Computed values

We ran r2SCAN on PbSrCu2Lu2S6 [Amm2] (+1.5% [100] uniaxial strain) and found that its mean electron effective mass is 0.64 m_e.
We ran vdW-DF2 on AgMg2Cl5 [Cmcm] and found that its mean electron effective mass is 0.45 m_e.
We ran TASK on CsPo [Pbam] (biaxially strained by +3% in the (001) plane) and found that its mean electron effective mass is 1.33 m_e.
We ran r²SCAN+D4 on C6H3Cl2NO2 [P2_1/m] and found that its mean electron effective mass is 2.48 m_e.
We ran rVV10 on GeBr4 [I-42m] (under 6 GPa) and found that its mean electron effective mass is 0.58 m_e.
When C8H14O6Te2 [P-1] is calculated with rVV10, the mean electron effective mass is 1.82 m_e.
We ran AK13 on AlK2H5 [P4/mmm] and found that its mean electron effective mass is 0.81 m_e.
We ran HLE17 on C14H8S2 [P2_1/c] (using the C14H8Se2 cell parameters) (remark: doubtful) and found that its mean electron effective mass is 3.35 m_e.
When Cs2Te3 [Cmc2_1] is calculated with AM05, the mean electron effective mass is 0.47 m_e.
When C2H6Te2 [P2_12_12_1] is calculated with HSE06+D3(BJ), the mean electron effective mass is 1.00 m_e.
When V2Ag3LiK2O8 [P-4] (biaxially strained by +1% in the (001) plane) is calculated with r2SCAN, the mean electron effective mass is 1.00 m_e.
We ran r2SCAN on Ca4BaTe3Se2 [Cm] (remark: doubtful) and found that its mean electron effective mass is 0.39 m_e.
We ran r2SCAN on WZnSr2O6 [Fm-3m] and found that its mean electron effective mass is 1.68 m_e.
We ran PBEsol on Nb3TaGa4O16 [C2] (-2.4% [001] uniaxial strain) (remark: doubtful) and found that its mean electron effective mass is 1.20 m_e.
We ran PBEsol on a free-standing 2D crystal of Sn2SeTe and found that its mean electron effective mass is 0.09 m_e.
Experiment gives Kr (solid, Fm-3m) an electron mass of 0.5 m_e (from Wannier series of methyl iodide impurity, impurity absorption spectra). We ran rVV10 on Kr [Fm-3m] and found that its mean electron effective mass is 0.43 m_e.
We ran HSE06 on GaAl4P4As [I-4] (remark: doubtful) and found that its mean electron effective mass is 0.32 m_e.
We ran mTASK on MgC2 [P4_2/mnm] (biaxially strained by +0.75% in the (110) plane) and found that its mean electron effective mass is 0.41 m_e.
We ran r2SCAN on ZnMg3Se2Te2 [Pmm2] and found that its mean electron effective mass is 0.21 m_e.
As measured, unstrained TiO2 (anatase, I41/amd) has an electron mass of 1 m_e (approximate). When anatase TiO2 (shear strain of +0.75% between the [001] and [110] directions) is calculated with HSE06, the mean electron effective mass is 0.61 m_e.
When Pb6MoW3O18 [R3] (on the lattice of Ba6MoW3O18) is calculated with PBEsol (remark: doubtful), the mean electron effective mass is 5.66 m_e.
In the lab, unstrained AlAs (F-43m) shows an electron mass of 0.71 m_e (density-of-states, X minimum). We ran rVV10 on WZ AlAs (-2% [0001] uniaxial strain) and found that its mean electron effective mass is 0.18 m_e.
We ran r²SCAN+rVV10 on orthorhombic HgO and found that its mean electron effective mass is 1.11 m_e.
When C8H20Cl4Se2Sn [P2_1/c] (under 0.5 GPa) is calculated with HSE06+D3(BJ), the mean electron effective mass is 1.74 m_e.
When Sr3CaCd4O8 [Pm] (on the lattice of Sr3CaZn4O8) is calculated with r2SCAN, the mean electron effective mass is 0.32 m_e.
When Zn7CdSe8 [P3m1] is calculated with r2SCAN, the mean electron effective mass is 0.13 m_e.
We ran WC on Ag2MgSiO4 [I-4] (at 2 GPa) and found that its mean electron effective mass is 0.35 m_e.
We ran PBEsol on YGaIn2N4 [Amm2] (remark: doubtful: the gap is so narrow that the bands may be inverted) and found that its mean electron effective mass is 0.08 m_e.
We ran PBEsol on Y6O6TeS2 [P-31m] and found that its mean electron effective mass is 0.53 m_e.
When CdSc2O4 [Fd-3m] (at 4 GPa) is calculated with r2SCAN, the mean electron effective mass is 0.39 m_e.
We ran HSE06 on NaHgTe [C2/m] (remark: doubtful: it relaxed to a cell whose proportions differ from the given one's by over 8%) and found that its mean electron effective mass is 0.27 m_e.
We ran HSEsol+SOC on RhKS2 [R3m] and found that its mean electron effective mass is 0.41 m_e.